DFT results

DFT-PBEsol run on tetragonal Ir-Sn compound IrSn4 (I41/acd), crystal structure from r2SCAN finished: mean Fermi velocity = 6.89 ×10⁵ m/s
r²SCAN + spin-orbit coupling run on orthorhombic Hf2CuSi4 (hafnium copper silicide) (Cmcm), r²SCAN geometry, c < a < b setting finished: mean Fermi velocity = 5.66 ×10⁵ m/s
LAK run on rhombohedral SrCu4As2 (strontium copper arsenide) (R-3m), crystal structure from r2SCAN finished: mean Fermi velocity = 5.45 ×10⁵ m/s
DFT-PBEsol run on cubic Li-Cd-Sn compound Li2CdSn (Fm-3m), crystal structure from r2SCAN (remark: the lattice has imaginary phonons at 295 K in one or more functionals) finished: mean Fermi velocity = 10.5 ×10⁵ m/s
DFT-HSE06 run on Zr5Sn3B (P63/mcm), r2SCAN structure finished: mean Fermi velocity = 4.06 ×10⁵ m/s
r²SCAN + spin-orbit coupling run on YPd2Si2 (I4/mmm), r2SCAN structure finished: mean Fermi velocity = 7.03 ×10⁵ m/s
LAK run on La4C2Cl5 (Immm), r2SCAN structure, axes a < b < c (remark: without dispersion, so weakly bound layers or chains may lie too far apart) finished: mean Fermi velocity = 4.39 ×10⁵ m/s
r²SCAN + spin-orbit coupling run on monoclinic Ba2Mg3Si4 (barium magnesium silicide) (C2/m), relaxed using the r2SCAN functional, b the shortest axis and c the longest finished: mean Fermi velocity = 3.74 ×10⁵ m/s
LAK run on 1T-CoTe2, crystal structure from r2SCAN (remark: without dispersion, so weakly bound layers or chains may lie too far apart) finished: mean Fermi velocity = 6.72 ×10⁵ m/s
DFT-r2SCAN run on CaSb2 (P21/m), r2SCAN structure, axes b < a < c (remark: without dispersion, so weakly bound layers or chains may lie too far apart) finished: mean Fermi velocity = 5.50 ×10⁵ m/s
LAK run on hexagonal TiRuP (titanium ruthenium phosphide) (P-62m), crystal structure from r2SCAN finished: mean Fermi velocity = 2.19 ×10⁵ m/s
DFT-r2SCAN run on Nb3Se4 (P63/m), r2SCAN structure finished: mean Fermi velocity = 2.70 ×10⁵ m/s
DFT-r2SCAN run on cubic Mg-Cu-In compound MgCu4In (F-43m), crystal structure from r2SCAN finished: mean Fermi velocity = 8.25 ×10⁵ m/s
DFT-PBEsol run on hexagonal La-Pt compound LaPt5 (P6/mmm), crystal structure from r2SCAN finished: mean Fermi velocity = 5.10 ×10⁵ m/s
r²SCAN + spin-orbit coupling run on Heusler YAu2In (Fm-3m), r2SCAN structure finished: mean Fermi velocity = 9.41 ×10⁵ m/s
DFT-HSE06 run on paolovite (Pd2Sn), relaxed using the r2SCAN functional, b the shortest axis and c the longest finished: mean Fermi velocity = 8.52 ×10⁵ m/s
LAK run on hexagonal Ca-Cd-Sn compound CaCdSn (P-62m), crystal structure from r2SCAN (remark: its Fermi surface is small, so slight doping could change this greatly) finished: mean Fermi velocity = 3.95 ×10⁵ m/s
r²SCAN + spin-orbit coupling run on orthorhombic Ba-Pt-Cd compound BaPtCd2 (Cmcm), r2SCAN-relaxed structure, a < c < b finished: mean Fermi velocity = 5.85 ×10⁵ m/s
DFT-PBEsol run on hexagonal ScCuGe (scandium copper germanide) (P-62m), crystal structure from r2SCAN finished: mean Fermi velocity = 3.80 ×10⁵ m/s
DFT-HSE06 run on C15 ZrNi2, crystal structure from r2SCAN (remark: the lattice has imaginary phonons at 295 K in one or more functionals) finished: mean Fermi velocity = 3.55 ×10⁵ m/s
r²SCAN + spin-orbit coupling run on ZrRhP (Pnma), r2SCAN structure, axes b < a < c (remark: its Fermi surface is small, so slight doping could change this greatly) finished: mean Fermi velocity = 3.03 ×10⁵ m/s
DFT-r2SCAN run on tetragonal Hg-Cd compound HgCd2 (I4/mmm), crystal structure from r2SCAN finished: mean Fermi velocity = 14.2 ×10⁵ m/s
LAK run on orthorhombic TaNiGe (tantalum nickel germanide) (Pnma), relaxed using the r2SCAN functional, b the shortest axis and c the longest finished: mean Fermi velocity = 3.38 ×10⁵ m/s
DFT-HSE06 run on Zr3Al2 (P42/mnm), r2SCAN structure finished: mean Fermi velocity = 2.94 ×10⁵ m/s
r²SCAN + spin-orbit coupling run on rhombohedral Li2BaMg2Ge2 (lithium barium magnesium germanide) (R-3m), crystal structure from r2SCAN (remark: its Fermi surface is small, so slight doping could change this greatly) finished: mean Fermi velocity = 2.78 ×10⁵ m/s
DFT-r2SCAN run on tetragonal La-Ir-In compound LaIrIn5 (P4/mmm), crystal structure from r2SCAN finished: mean Fermi velocity = 8.27 ×10⁵ m/s
DFT-PBEsol run on RhGa3 (P42/mnm), r2SCAN structure finished: mean Fermi velocity = 3.66 ×10⁵ m/s
LAK run on NiAs-type PtBi (P63/mmc), r2SCAN structure finished: mean Fermi velocity = 10.7 ×10⁵ m/s
DFT-PBEsol run on hexagonal Zr5CSb3 (P63/mcm), crystal structure from r2SCAN finished: mean Fermi velocity = 2.47 ×10⁵ m/s
DFT-HSE06 run on CaNiGa2 (Cmcm), r2SCAN structure, axes a < c < b finished: mean Fermi velocity = 7.96 ×10⁵ m/s
DFT-r2SCAN run on La2CuGe6 (Amm2), r2SCAN structure, axes b < a < c finished: mean Fermi velocity = 6.97 ×10⁵ m/s
r²SCAN + spin-orbit coupling run on ThCr2Si2-type YIr2Si2, crystal structure from r2SCAN finished: mean Fermi velocity = 6.65 ×10⁵ m/s